r²SCAN ΔSCF on r²SCAN+rVV10 geometries predicts that a C atom (in C3H9OSi; bonded to 3 H and Si; C-Si 1.86 Å; one of 2 alike) of reacted SiMe3(OH) (split into C3H9OSi (on Hf) and H (on O)) on bare, unpassivated (-111) surface of the monoclinic polymorph of HfO2 (adsorbed at an areal density of 0.76/nm²) (remark: not checked against measurements; other products may be lower) has a core-level C 1s binding-energy shift (relative to C bonded to 3 H and Si in gaseous SiMe3(OH)) of -0.94 eV, an initial-state part of the C 1s shift (relative to C bonded to 3 H and Si in gaseous SiMe3(OH)) of 0.06 eV and a final-state (screening) part of the C 1s shift (relative to C bonded to 3 H and Si in gaseous SiMe3(OH)) of -1.00 eV.

rev-vdW-DF2 predicts that MoOCl3(ads) → MoOCl2(ads) + Cl(ads) on the Mo(321) surface (remark: this method missed its lab check; it probably has a faster way to split; no saddle, as the path falls straight to the products) has a ΔE_max of the proposed path vs. adsorbed reactant of 0.04 eV.

r²SCAN+rVV10 predicts that the band of the twist of SiH2 bonded to Cl and Ge (one mode per cell) at the reacting site after the step SiH2Cl2(g) → SiH2Cl* + Cl* (at two bonded surface atoms (bare Ge and bare Ge)) on Si(110) slab with H atoms on the remaining surface sites (1.3 nm² supercell) (remark: not checked against measurements; the product may have lower forms) has an IR intensity per cell with the field normal to the surface of 0.5 km/mol.

HSE06 hybrid DFT gives an O vacancy with added Cl near the interface of orthorhombic HfO2(100) on amorphous SiO2 (at a depth of 0.7 Å in orthorhombic HfO2, measured from interface 1) (remark: one site in one model; a lower state of another sort isn't counted; not checked against measurements) a binding energy (positive if bound) relative to a free Cl atom (Fermi level at the VBM of orthorhombic HfO2) of -1.19 eV and a binding energy (positive if bound) relative to a free Cl atom (Fermi level at mid-gap of orthorhombic HfO2) of 1.82 eV.

rev-vdW-DF2//r²SCAN+rVV10 predicts that the reaction GeH4(g) → GeH3* + H* (dissociative adsorption; GeH3 goes to the C atom and H to the Si atom) at two bonded surface atoms (bare Si and bare C) on otherwise H-covered 4H-SiC(11-20) (1.07 nm² cell) (remark: not checked against measurements) has a binding energy of the reactant to the surface (negative if bound) of -0.38 eV, a final-state energy referenced to the separated reactants of -2.37 eV and an energy of reaction from the separated reactants to the product, minimized over the sites tried of -2.92 eV.

r²SCAN with HSE06 band edges predicts that Ta_Zn in inverse spinel Zn2SnO4 [#91] (Wyckoff site 4a, coordination number 6 with O ligands, mean distance 2.13 Å, optimal growth conditions for this dopant, elemental-referenced chemical potentials -3.92 eV (Ta) and -0.48 eV (Zn)) (remark: a lower state may be missing; an unsure finite-size correction; not checked against measurements) has an E_f(q = +3, EF = E_VBM) of -6.39 eV and an E_form (EF at midgap) of -1.49 eV.

r²SCAN molecular dynamics gives one impact of a neutral 50 eV Ar atom on reconstructed variant of F-bearing amorphous Al2O3 (θ = 0° from the surface normal, impact parameter b = 0.41 Å (Al, depth 1.6 Å) and 1.94 Å (O, depth 0.8 Å), T_slab = 0 K, depth = 0 at the topmost host atom, negative above) (remark: one trajectory, not a mean; a learned potential made the glass) a distance of the incident particle from the nearest target atom 0.8 fs into the simulation of 3.30 angstrom, a distance of the incident particle from the nearest target atom 5 fs into the simulation of 3.11 angstrom, a distance of the incident particle from the nearest target atom 9.2 fs into the simulation of 2.57 angstrom, a distance of the incident particle from the nearest target atom 13.4 fs into the simulation of 1.95 angstrom, a distance of the incident particle from the nearest target atom 18.7 fs into the simulation of 1.38 angstrom and a distance of the incident particle from the nearest target atom 19.6 fs into the simulation of 1.37 angstrom.

r²SCAN+rVV10 gives a surface Co atom (bonded to 9 Co, and to Cl of the adsorbate; level with the adsorbate-free surface's top heavy atom; one of 8 alike) beside reacted WCl6 (split into Cl4W (on Co) and 2 × Cl (on Co)) on uncovered (0001) face of cobalt (adsorbed at an areal density of 1.19/nm²) (remark: other products may be lower) a shortest Co–Co bond length of 2.40 angstrom, a longest Co–Co bond length of 2.53 angstrom and a cobalt–chlorine bond distance to the adsorbate of 2.61 angstrom.